With r2SCAN, we obtain for Ni substituting for Ag in Ag2Zn7 (P-31m) (1 in 6) a unit-cell edge length a of 4.797 Å, a lattice parameter c of 6.561 Å, an average distance from the impurity site to the 12 nearest atoms of 2.680 Å and a per-atom volume change ΔV/V$_0$ of -2.172 %.
Calculations on copper replacing iridium (Cu$_\text{Ir}$) in Ir3 Mo2 Rh3 (#187) (1 of 9 replaced) with r2SCAN yield a unit-cell edge length a of 5.461 Å, a lattice parameter c of 4.362 Å, an average distance from the impurity site to the 12 nearest atoms of 2.707 Å and a per-atom volume change ΔV/V$_0$ of -0.546 %.
With PBEsol, we obtain for Cl6 K3 Y1 (#148) a unit-cell edge length a of 7.755 Å and a lattice parameter c of 18.45 Å.
With r2SCAN, we obtain for Ni substituting for Co in HfCo4Ag (F-43m) (1 in 16) a unit-cell edge length a of 6.826 Å, an average distance from the impurity site to the 6 nearest atoms of 2.441 Å and a per-atom volume change ΔV/V$_0$ of -0.194 %.
Calculations on Al12 Co1 Fe1 (#38) with r2SCAN yield a unit-cell edge length a of 8.641 Å, a lattice constant b of 7.380 Å and a lattice parameter c of 6.409 Å.
Calculations on Cu2SiS2Se (Imm2) with HSE06 yield a unit-cell edge length a of 3.734 Å, a lattice constant b of 11.11 Å, a lattice parameter c of 5.452 Å, a D$_{calc}$ of 4.378 g/cm3, a ⟨d$_{NN}$⟩ of 2.205 Å and a minimum distance between any two atoms of 2.092 Å.
Calculations on As substituting for S in La3SO3 (R-3) (1 in 4) with r2SCAN yield a unit-cell edge length a of 7.026 Å, a lattice parameter c of 21.02 Å, an average distance from the impurity site to the 6 nearest atoms of 3.062 Å and a per-atom volume change ΔV/V$_0$ of 1.362 %.
Calculations on Pd substituting for Ru (site 3 of 4) in Ti2NbRu3 (P4/mmm) (8.33% Pd) with r2SCAN yield a unit-cell edge length a of 3.069 Å, a lattice parameter c of 19.04 Å, an average distance from the impurity site to the 8 nearest atoms of 2.691 Å and a per-atom volume change ΔV/V$_0$ of 0.664 %.
With r2SCAN, we obtain for Co7 Nb4 Ti2 (#160) a unit-cell edge length a of 4.840 Å and a lattice parameter c of 26.15 Å.
Calculations on Al8 Nb1 (#160) (widely separated impurity pair) with r2SCAN yield a unit-cell edge length a of 8.418 Å, a lattice parameter c of 14.12 Å and a shortest Nb–Nb distance of 4.644 Å.
Calculations on boron replacing carbon (B$_\text{C}$) (site 1 of 2) in C3 Hf4 O1 (#65) (1 of 12 replaced) with r2SCAN yield a unit-cell edge length a of 6.563 Å, a lattice constant b of 9.243 Å, a lattice parameter c of 3.271 Å, an average distance from the impurity site to the 6 nearest atoms of 2.282 Å and a per-atom volume change ΔV/V$_0$ of 0.746 %.
Calculations on Ni2 Pd1 Pt1 Sn4 (#99) with r2SCAN yield a unit-cell edge length a of 3.671 Å, a lattice parameter c of 5.361 Å, a D$_{calc}$ of 10.27 g/cm3, a ⟨d$_{NN}$⟩ of 2.639 Å, a mean Pd–neighbor distance (10 nearest neighbors) of 2.893 Å and a mean Pt–neighbor distance (10 nearest neighbors) of 2.898 Å.
With r2SCAN, we obtain for aluminum replacing zinc (Al$_\text{Zn}$) (site 1 of 4) in Hg1 Mg1 Te6 Zn4 (#8) (25% Al-doped) a unit-cell edge length a of 16.59 Å, a lattice constant b of 4.471 Å, a lattice parameter c of 10.48 Å, an average distance from the impurity site to the 4 nearest atoms of 2.659 Å and a per-atom volume change ΔV/V$_0$ of 2.599 %.
Calculations on Ca2 Ga2 Sr1 Zn2 (#166) with r2SCAN yield a unit-cell edge length a of 4.525 Å and a lattice parameter c of 30.28 Å.
With r2SCAN, we obtain for silicon replacing gallium (Si$_\text{Ga}$) in Co1 Ga1 Ge1 Ru1 (#216) (1 of 8 replaced) a unit-cell edge length a of 5.876 Å, an average distance from the impurity site to the 8 nearest atoms of 2.486 Å and a per-atom volume change ΔV/V$_0$ of -0.329 %.
Calculations on Zr substituting for Hf in Mg2HfIn (P4/mmm) (1 in 8) with r2SCAN yield a unit-cell edge length a of 4.325 Å, a lattice parameter c of 4.508 Å, an average distance from the impurity site to the 12 nearest atoms of 3.108 Å and a per-atom volume change ΔV/V$_0$ of 0.229 %.
With r2SCAN, we obtain for zinc replacing nickel (Zn$_\text{Ni}$) in wolframite-type nickel molybdate (1 of 4 replaced) (remark: not the ground state) a unit-cell edge length a of 4.598 Å, a lattice constant b of 5.680 Å, a lattice parameter c of 4.863 Å, an average distance from the impurity site to the 6 nearest atoms of 2.084 Å and a per-atom volume change ΔV/V$_0$ of 0.937 %.
Calculations on arsenic replacing selenium (As$_\text{Se}$) (site 2 of 3) in a sheet of I2 Pd1 Se6 (1 of 24 replaced) with r2SCAN+D3(BJ) yield a unit-cell edge length a of 4.489 Å, a lattice constant b of 8.641 Å, a separation of the outermost nuclei along the surface normal of 4.330 Å, an average distance from the impurity site to the 2 nearest atoms of 2.405 Å and an areal strain based on area per atom of 0.072 %.
Calculations on Co3 Ga1 (#139) with r2SCAN yield a unit-cell edge length a of 3.621 Å, a lattice parameter c of 7.056 Å, a D$_{calc}$ of 8.848 g/cm3, a ⟨d$_{NN}$⟩ of 2.528 Å and a minimum distance between any two atoms of 2.528 Å.
Calculations on mercury replacing zinc (Hg$_\text{Zn}$) in stannite copper zinc germanium selenide (1 of 4 replaced) with r2SCAN yield a unit-cell edge length a of 5.633 Å, a lattice parameter c of 11.16 Å, an average distance from the impurity site to the 4 nearest atoms of 2.649 Å and a per-atom volume change ΔV/V$_0$ of 1.706 %.
With r2SCAN, we obtain for Ag2 S2 Sr1 (#70) a unit-cell edge length a of 8.625 Å, a lattice constant b of 8.626 Å and a lattice parameter c of 12.84 Å.
With r2SCAN, we obtain for bismuth replacing tin (Bi$_\text{Sn}$) in Pd9 Pt1 Sn2 (#123) (1 of 4 replaced) a unit-cell edge length a of 4.013 Å, a lattice parameter c of 11.82 Å, an average distance from the impurity site to the 12 nearest atoms of 2.854 Å and a per-atom volume change ΔV/V$_0$ of 1.224 %.
Calculations on Ag2 I4 Te1 (#87) with HSE06 yield a unit-cell edge length a of 8.286 Å and a lattice parameter c of 7.877 Å.
With r2SCAN, we obtain for B substituting for N (site 4 of 8) in Ti2Mo5CrN8 (P3m1) (3.12% B) (remark: doubtful) a unit-cell edge length a of 2.853 Å, a lattice parameter c of 22.19 Å, an average distance from the impurity site to the 6 nearest atoms of 2.172 Å and a per-atom volume change ΔV/V$_0$ of 0.815 %.